Calculated properties

Gd3Co3Ga (space group Cmcm, orthorhombic) by r2SCAN meta-GGA => nearest neighbours (Co–Co) 2.32 Å, nearest neighbours (Co–Ga) 2.49 Å, nearest neighbours (Gd–Co) 2.84 Å
BaEu2VO5 (space group Immm, orthorhombic) by r2SCAN+U => nearest neighbours (V–O) 1.89 Å, nearest neighbours (Eu–O) 2.39 Å, nearest neighbours (Ba–O) 2.91 Å
Ca3Ni4Si4 (space group Immm) by r2SCAN meta-GGA => nearest neighbours (Ni–Si) 2.29 Å, nearest neighbours (Ca–Si) 3.02 Å, nearest neighbours (Ca–Ni) 3.03 Å
Ti4InGeC2 (space group P-6m2, hexagonal) by r2SCAN meta-GGA => nearest neighbours (Ti–C) 2.11 Å, nearest neighbours (Ti–Ge) 2.75 Å, nearest neighbours (Ti–In) 3.01 Å
Cl3F (space group Cmc21, orthorhombic) by r2SCAN+rVV10 => nearest neighbours (Cl–F) 1.72 Å, nearest neighbours (Cl–Cl) 2.02 Å
InNb4S8 (space group P63/mmc) by r2SCAN meta-GGA => nearest neighbours (Nb–S) 2.45 Å, nearest neighbours (In–S) 2.63 Å
RbOsCl2F6 (space group Pmmn, orthorhombic) by r2SCAN+rVV10 => nearest neighbours (Os–F) 1.86 Å, nearest neighbours (Cl–Cl) 2.00 Å, nearest neighbours (Rb–F) 2.68 Å
NbW2Fe9 (space group R-3m, rhombohedral) by r2SCAN meta-GGA => nearest neighbours (Fe–Fe) 2.37 Å, nearest neighbours (W–Fe) 2.75 Å, nearest neighbours (Nb–Fe) 2.76 Å
Pr3Os2O10 (space group C2/m) by r2SCAN meta-GGA => nearest neighbours (Os–O) 1.90 Å, nearest neighbours (Pr–O) 2.39 Å
Rb2MnTe2 (space group Ibam, orthorhombic) by r2SCAN+rVV10 => nearest neighbours (Mn–Te) 2.74 Å, nearest neighbours (Rb–Te) 3.67 Å
yttrium sesquisulfide (space group P21/m, monoclinic) by r2SCAN meta-GGA => nearest neighbours (Y–S) 2.66 Å
C10H20N2O2 (space group P-1, triclinic) by r2SCAN+rVV10 => nearest neighbours (H–N) 1.02 Å, nearest neighbours (C–H) 1.09 Å, nearest neighbours (C–O) 1.23 Å
Ti6IrGe2 (space group P-62m, hexagonal) by r2SCAN meta-GGA => nearest neighbours (Ti–Ir) 2.51 Å, nearest neighbours (Ti–Ge) 2.69 Å
La2MgZn4Ge3 (space group P-4m2) by r2SCAN meta-GGA => nearest neighbours (Zn–Ge) 2.47 Å, nearest neighbours (Mg–Zn) 2.63 Å, nearest neighbours (La–Ge) 3.26 Å
MnPt3Zn4 (space group I4/mmm, tetragonal) by r2SCAN meta-GGA => nearest neighbours (Pt–Zn) 2.59 Å, nearest neighbours (Mn–Zn) 2.66 Å
LiTlPuSe3 (space group Cmcm, orthorhombic) by r2SCAN+rVV10 => nearest neighbours (Li–Se) 2.51 Å, nearest neighbours (Pu–Se) 2.82 Å, nearest neighbours (Tl–Se) 3.24 Å